At the MACE-MPA-0 (machine-learned potential) level, B substituting for Si in stannite Cu2ZnSiTe4 (I-42m) (1 in 4) shows a substitution energy of 1.12 eV.

At the r2SCAN level, Mg substituting for Ti (next to 12 Co, 2 Ta and 2 Ti) in Ti2TaMoCo8 (Pmm2) (1 in 4) (remark: doubtful) shows a substitution energy of 0.72 eV.

At the HSE06 level, hafnium at the tungsten position (15-fold site) in W5Si3 (C2/c, #15) (1 in 20) shows a substitution energy of -1.36 eV.

According to r2SCAN+rVV10, molybdenum at the tungsten position (site 1 of 4) in ordered WS0.25Te1.75 (P1, #1) (1 in 8) has a substitution energy of -0.61 eV.

At the HSE06 level, phosphorus at the selenium position (site 2 of 2) in ordered In2S1.5Se1.5 (C2, #5) (1 in 9) (remark: doubtful: it includes the strain energy of another functional's geometry) shows a substitution energy of 2.33 eV.

According to r2SCAN, lithium at the silver position in Ca3Ag2Zn (C2/m, #12) (1 in 8) has a substitution energy of 0.51 eV.

According to r2SCAN+D3(BJ), Sb substituting for Ti in Ti2GeO6 (P42/mnm) (1 in 8) (remark: doubtful: it includes the strain energy of another functional's geometry) has a substitution energy of 5.77 eV.

At the PBEsol level, phosphorus at the antimony position (site 1 of 3) in Ca2TiPd3Sb4 (C222, #21) (1 in 12) shows a substitution energy of -0.04 eV.

According to MS-PBEl, Hf substituting for Zr in Zr2CuAl5 (Pbam) (1 in 8) (remark: doubtful: it includes the strain energy of another functional's geometry) has a substitution energy of 0.38 eV.

At the PBEsol level, zirconium at the vanadium position in TiV2Pt9 (P4/mmm, #123) (1 in 8) shows a substitution energy of -2.13 eV.

According to PBEsol, bromine at the selenium position (site 3 of 3) in Ti5Se8 (C2/m, #12) (1 in 16) has a substitution energy of 0.19 eV.

At the PET-OMAD-S (machine-learned potential) level, iodine at the tellurium position (site 3 of 4) in TaMo3S4Te4 (Pm, #6) (1 in 8) (remark: doubtful: it includes the strain energy of another functional's geometry) shows a substitution energy of -0.12 eV.

According to r2SCAN+SOC, zirconium at the tantalum position in LiBa3Ta2O9 (P-3m1, #164) (1 in 6) (remark: doubtful: it includes the strain energy of another functional's geometry) has a substitution energy of 2.01 eV.

According to HSE06, silicon at the aluminum position (site 3 of 4) in ordered Sc0.5Al0.5N (Pm, #6) (1 in 8) has a substitution energy of 1.73 eV.

At the HSE06 level, gallium at the platinum position in Pt2B (P6_3/mmc, #194) (1 in 16) shows a substitution energy of -0.71 eV.

At the r2SCAN level, arsenic at the sulfur position (site 3 of 5) in MgZn7S5Se3 (Cm, #8) (1 in 10) shows a substitution energy of 2.44 eV.